Computed values

* HfZrO4 (HZO) in Pc, Al at the Zr position adjacent to a H interstitial (Al_Zr–H_i), polar orthorhombic phase, Hf and Zr in alternate (001) planes, charge +1, spin 1/2, about C1 symmetry, nucleus: O with 2 Zr at 2.09 to 2.21 Å, 1 Hf at 2.19 Å and 1 O at 2.28 Å, 2.28 Å from the atom with the most spin: DD-PBE0 on HSE06 geometries (remark: a lower, rearranged state exists) a_iso(¹⁷O) -51.4 MHz, ¹⁷O dipolar hyperfine coupling T (A∥ = a_iso + 2T) -55.8 MHz, electric quadrupole interaction constant eQV_zz/h of O-17 -4.62 MHz, net unpaired spin inside the atomic Voronoi polyhedron 0.342 electrons
* zircon-type hafnium silicate, F at the O position adjacent to N at the O position (F_O–N_O), charge +1, spin 1/2, about Cs symmetry, nucleus: O with 1 Si at 1.62 Å and 2 Hf at 2.12 to 2.27 Å, 2.85 Å from the atom with the most spin, mean of 2 alike: hybrid DFT (HSE06) a_iso(¹⁷O) -1.96 MHz, ¹⁷O dipolar hyperfine coupling T (A∥ = a_iso + 2T) -2.41 MHz, electric quadrupole interaction constant eQV_zz/h of O-17 -2.86 MHz, asymmetry of the EFG tensor 0.88, net unpaired spin inside the atomic Voronoi polyhedron 0.012 electrons, p-projected spin magnetization within the atom's PAW sphere 0.010 electrons
* polar orthorhombic zirconia, Fe interstitial (Fe_i), atoms exchanged with reservoirs of the pure elements: hybrid DFT (HSE06) (remark: a lower state may be missing; a hybrid suits this metal reservoir poorly; not checked against measurements) formation energy with the Fermi level at midgap 2.17 eV, favored charge state for the Fermi level at the gap center 2 e, E_f(q = +4, EF = E_VBM) -6.48 eV, E_f(q = +3, EF = E_VBM) -5.42 eV, E_f(q = +2, EF = E_VBM) -3.35 eV, E_f(q = +1, EF = E_VBM) -0.30 eV
* surface reaction Si2H6(a) → SiH3SiH2(a) + H(a) on the Si termination of NiSi2(111) in the presence of 15.6 preadsorbed Si atoms per nm², 1.15 nm² of surface per periodic cell: optB88-vdW//rev-vdW-DF2 (remark: the same calculation in rev-vdW-DF2 missed its lab check on clean surfaces' barriers) ETS − EIS, with the adsorbed reactant as initial state 0.79 eV, apparent activation energy relative to the gas-phase reactant 0.40 eV
* the aqueous reaction HF + Ge(GeH3)3(OGeH3) → GeF(GeH3)2(OGeH3) + GeH4, undissociated molecules at 1 mol/L in pure water, no explicit solvent: LC-ωPBE-D3(BJ)/SMD//B3LYP-D4 (remark: checked against only a few measurements; the continuum hydrates HF too weakly) ΔG_rxn at 25 °C -41.0 kJ mol⁻¹
* molybdenum occupying one tungsten site in a single layer of 2H-WSe2 in vacuum with both in-plane lattice constants expanded by 2%: rev-vdW-DF2 (remark: a lower bound, as the guest's own compounds aren't counted; not checked against measurements) neutral dopant formation energy in W-rich conditions with bcc Mo as the dopant reference -0.39 eV, neutral dopant formation energy in Se-rich conditions with bcc Mo as the dopant reference -1.84 eV
* Ru(0001) with no preadsorbed species, band of the scissor of CH2 bonded to C and Zn (one mode per cell) at the reacting site before the step ZnEt* → Zn* + Et* (earlier: ZnEt2 dissociates at its bond to Et), cell covering 1.0 square nanometres: DFT (PBEsol) (remark: not checked against measurements) absolute IR intensity A per cell (E-field perpendicular to the surface) 0.1 km/mol
* free-standing (-111) slab of monoclinic (P21/c) Hf0.5Zr0.5O2 with 6 cation layers, Hf and Zr in alternate planes, with 2 H2O taken up on each face, doped with 1 Ge for Hf per 44 Å² cell, dopants in the middle layers: LDA on r2SCAN+rVV10 geometries (remark: not checked against measurements) Ge dissolution energy from rutile-phase GeO2, with monoclinic HfO2 as by-product 1.061 eV per Ge